AuGaTe2 in I-42d was studied in r²SCAN, where its heat of formation equals -0.27 eV atom⁻¹.
Within PET-MAD-S 1.6 (machine-learned potential), W substituting for Hf in ScHf2B6 in P-31m (1 in 12) is found to have an energy of substitution of 1.63 eV.